Computed values

At the r2SCAN with the RPA's correction level, a neutral Pd vacancy in LiPd2Ag [I4/mmm] shows a formation energy of a neutral Pd vacancy including the random phase approximation correction of 1.35 eV.
At the r2SCAN with the RPA's correction level, a neutral Pd monovacancy (V_Pd) in L10 PdZn [P4/mmm] shows a formation energy of a neutral Pd vacancy including the random phase approximation correction of 1.87 eV.
At the r2SCAN with the RPA's correction level, a neutral Pd monovacancy (V_Pd) in MgPd2Cu [I4/mmm] shows a formation energy of a neutral Pd vacancy including the random phase approximation correction of 1.47 eV.